When an α-In2Se3-type monolayer of Ga2Te3 (relaxed from a polar start, fourfold metal below and sixfold above) is calculated with r2SCAN+rVV10 (remark: not checked against measurements; the polar form is unstable; another form is lower than the polar one), the thickness measured from the bottom atomic plane to the top atomic plane is 6.89 Å, the z of the middle anion minus the mean metal z is 0.414 Å, the out-of-plane dipole moment per unit area P_2D (positive upward) is -7.81 pC/m and the electrostatic potential difference (top vacuum minus bottom vacuum) is -0.882 V.
When an AgInP$_2$Se$_6$ monolayer with the CuInP$_2$S$_6$ prototype structure (relaxed from a polar start, dipole pointing down) is calculated with r2SCAN+rVV10 (remark: not checked against measurements; it has no polar well), the thickness measured from the bottom atomic plane to the top atomic plane is 3.53 Å and the electrostatic potential difference (top vacuum minus bottom vacuum) is -0.001 V.